DFT results

We ran r²SCAN molecular dynamics on one impact of a neutral 25 eV Ar atom on clean W(110) (incident along the normal, on a line that passes 1.57 Å from W at the top and 1.69 Å from W at the top, slab at 0 K) (remark: not checked against measurements; one trajectory, not a mean) and found that its number of the slab's bonds left broken is 0.00. When one impact of a neutral 25 eV Ar atom on Mo(110), with half a layer of O in threefold hollows (2×1) (incident along the normal, aimed at a point 0.1 Å from the highest Mo atom, on a line that passes 1.77 Å from O 1.1 Å above the top and 1.78 Å from O 1.1 Å above the top, slab at 0 K) is calculated with r²SCAN molecular dynamics (remark: not checked against measurements; one trajectory, not a mean), the number of the slab's bonds left broken is 0.00. When one impact of a neutral 4 eV Xe atom on bare Pt(111) (incident at 45° from the normal, on a line that passes 1.30 Å from Pt at the top and 0.93 Å from Pt at the top, slab at 0 K) is calculated with r²SCAN molecular dynamics (remark: not checked against measurements; one trajectory, not a mean), the number of the slab's bonds left broken is 0.00. We ran r²SCAN molecular dynamics on one impact of a neutral 25 eV Ar atom on initially clean buckled-dimer Si(100)-p(2×2) with 13.5 F atoms added per nm² (incident along the normal, on a line that passes 1.99 Å from F 0.9 Å above the top and 1.23 Å from F 0.2 Å below the top, slab at 0 K) (remark: not checked against measurements; one trajectory, not a mean) and found that its number of the slab's bonds left broken (between the atoms that remain, after relaxing) is 4 and its number of new bonds in the slab (between the atoms that remain, after relaxing) is 3. When one impact of a neutral 25 eV Ar atom on Cl/Si0.5Ge0.5(100)-(2×1) at a coverage of 1 Cl per dimer atom (incident along the normal, aimed at a point 0.1 Å from the middle of the widest gap between the top atoms, on a line that passes 1.85 Å from Ge 1.2 Å below the top and 0.23 Å from Ge 2.5 Å below the top, slab at 0 K) is calculated with r²SCAN molecular dynamics (remark: not checked against measurements; one trajectory, not a mean), the number of the slab's bonds left broken (between the atoms that remain, after relaxing) is 3 and the number of new bonds in the slab (between the atoms that remain, after relaxing) is 8. We ran r²SCAN molecular dynamics on one impact of a neutral 35 eV Ar atom on bare m-HfO2(-111) surface (incident along the normal, aimed at a point 0.1 Å from the highest Hf atom, on a line that passes 1.69 Å from O at the top and 0.10 Å from Hf 0.9 Å below the top, slab at 0 K) (remark: not checked against measurements; one trajectory, not a mean) and found that its number of the slab's bonds left broken is 0.00. We ran r²SCAN molecular dynamics on one impact of a neutral 25 eV Ar atom on clean Cu(111) (incident along the normal, on a line that passes 1.39 Å from Cu at the top and 1.43 Å from Cu at the top, slab at 0 K) (remark: not checked against measurements; one trajectory, not a mean) and found that its number of the slab's bonds left broken is 0.00. We ran r²SCAN molecular dynamics on one impact of a neutral 50 eV Ar atom on Si3N4 (amorphous, rearranged, with NH2 and NH) (incident along the normal, on a line that passes 1.12 Å from N 4.2 Å below the top and 0.41 Å from Si 5.2 Å below the top, slab at 0 K) (remark: not checked against measurements; one trajectory, not a mean; a learned potential made the glass) and found that its number of the slab's bonds left broken is 0.00. When one impact of a neutral 36 eV Ar atom on (0001) surface of graphite (incident along the normal, aimed at a point 0.1 Å from the middle of the widest gap between the top atoms, on a line that passes 1.32 Å from C at the top and 1.36 Å from C at the top, slab at 0 K) is calculated with r²SCAN molecular dynamics (remark: not checked against measurements; one trajectory, not a mean), the number of the slab's bonds left broken is 0.00. When one impact of a neutral 25 eV Ar atom on amorphous SiO2 surface with a free OH density of 1.4 nm⁻² (incident along the normal, aimed at a point 0.1 Å from the highest Si atom, on a line that passes 1.28 Å from O at the top and 1.96 Å from H 0.1 Å above the top, slab at 0 K) is calculated with r²SCAN molecular dynamics (remark: not checked against measurements; a longer run might end differently; one trajectory, not a mean; a learned potential made the glass), the number of the slab's bonds left broken is 0.00. When one impact of a neutral 75 eV Ar atom on single-layer MoS2 (incident along the normal, aimed at a point 0.1 Å from the middle of the widest gap between the top atoms, on a line that passes 1.73 Å from S at the top and 1.87 Å from S at the top, slab at 0 K) is calculated with r²SCAN molecular dynamics (remark: not checked against measurements; one trajectory, not a mean), the number of the slab's bonds left broken is 0.00. When one impact of a neutral 5 eV F atom on clean Ru(0001) (0° off normal, aimed 0.1 Å from the uppermost Ru, initial line of flight 0.10 Å from top Ru and 1.48 Å from Ru at depth 2.0 Å, T_sub = 0 K) is calculated with r²SCAN molecular dynamics (remark: not checked against measurements; one trajectory, not a mean), the number of the slab's bonds left broken is 0.00.